Calculated properties

crystal & space group & system & theory & calculated band-gap energy [eV] \\
\hline
orthorhombic Ti₂Ru & Fmmm & - & MS0 & 0.00 \\
orthorhombic CoPTe & Pmn2₁ & (100) surface plane, 7.2 Å film & PBEsol & 0.00 \\
HgZn2Te3 & Cc & (010) surface, 13.2 Å film & HSEsol & 1.78 \\
orthorhombic Ta₃V₂Pd & Cmmm & - & r2SCAN & 0.00 \\
Si2CGe & Fmm2 & (100) surface, 12.2 Å film & BEEF-vdW & 0.84 \\
monoclinic AgCu₉ & C2/m & (100) surface plane, 12.1 Å film & HSE06 & 0.00 \\
rhombohedral In₄AlN₃P₂ & R3m & - & BEEF-vdW & 0.00 \\
monoclinic Be₄SiC₃N₈ & C2 & - & RS-DDH & 5.46 \\